Crystal  Space group  System  Theory  Surface energy γ [J/m^2]
intermetallic RhIn2  No. 225  (1 1 1) surface plane, 10.9 Å film  PBEsol  0.9
TaCoCuAl  F-43m  (110) surface, 6.3 Å film  EAM (force field)  1.5